Pt3Pd3Ge2Si in P3, neutral Ge vacancy (3-fold site), 27-atom cell, from the pure elements / optB88-vdW (remark: doubtful: it includes the strain energy of another functional's geometry) / formation energy E_f 1.73 eV
tetragonal intermetallic RaMn2Bi2 in I4/mmm, Vac_Bi⁰, 25-atom cell, from the pure elements / DFT-r2SCAN (remark: doubtful: it includes the strain energy of another functional's geometry) / formation energy E_f 2.31 eV
tetragonal intermetallic MgSc2Sn2 in P4/mbm, Sc_Sn⁰, 30-atom cell, from the pure elements / DFT-PBEsol / formation energy E_f 2.29 eV
GaSF, Vac_Ga⁰ in a sheet, 48-atom cell, from the pure elements / DFT-PBEsol / formation energy E_f 6.23 eV
TiMo2Si2C5 in P3m1, neutral C vacancy (site 1 of 5), 40-atom cell, from the pure elements / DFT-r2SCAN / formation energy E_f 1.01 eV
In6AlPSb6 in P1, neutral In vacancy (site 2 of 6), 28-atom cell, from the pure elements / MACE-MPA-0 (machine-learned potential) / formation energy E_f 1.58 eV
TiTa2NbCo8 in Pmm2, neutral Ti-on-Co antisite (site 4 of 4), 24-atom cell, from the pure elements / r²SCAN+rVV10 (remark: doubtful: it includes the strain energy of another functional's geometry) / formation energy E_f -0.11 eV
orthorhombic SrAl2Te4 (strontium aluminum telluride) in Cccm, Al_Te⁰ (site 2 of 2), 28-atom cell, from the pure elements / optB88-vdW (remark: doubtful: it includes the strain energy of another functional's geometry) / formation energy E_f 3.45 eV
tetragonal intermetallic SrAuZnGa2 in I-4m2, Vac_Au⁰, 25-atom cell, from the pure elements / DFT-HSE06 (remark: doubtful: it includes the strain energy of another functional's geometry) / formation energy E_f 1.40 eV
tetragonal SrCuAs (strontium copper arsenide) in I41md, Cu_As⁰, 54-atom cell, from the pure elements / r²SCAN+D3(BJ)-ATM / formation energy E_f 3.31 eV
LaRu2GeN in Cmcm, neutral La vacancy, 30-atom cell, from the pure elements / optB88-vdW (remark: doubtful: it includes the strain energy of another functional's geometry) / formation energy E_f 4.19 eV
rhombohedral LiAgPb2Cl6 (lithium silver lead chloride) in R3, Vac_Cl⁰ (site 1 of 2), 40-atom cell, from the pure elements / DFT-HSE06 (remark: doubtful: it includes the strain energy of another functional's geometry) / formation energy E_f 3.08 eV
tetragonal intermetallic CoNi2AgAl4 in P4/mmm, Vac_Ni⁰, 32-atom cell, from the pure elements / DFT-PBEsol / formation energy E_f 1.32 eV
V12Al3Sn in Pmmm, neutral Al vacancy (site 1 of 2), 32-atom cell, from the pure elements / DFT-HSE06 (remark: doubtful: it includes the strain energy of another functional's geometry) / formation energy E_f 3.67 eV
Mg6ZnGa in C2/m, neutral Mg vacancy (next to 1 Ga, 10 Mg and 1 Zn), 32-atom cell, from the pure elements / DFT-PBEsol / formation energy E_f 0.62 eV
orthorhombic Sr2SiS4 in Ama2, Vac_Si⁰, 28-atom cell, from the pure elements / DFT-PBEsol / formation energy E_f 4.47 eV